Calculated properties

DFT-r2SCAN run on Cs2Ag2SnS4 [P2/c] finished: formation energy = -0.77 eV per atom
DFT-HSE06 run on KLaF4 [P4/mmm] finished: computed least direct gap = 9.37 eV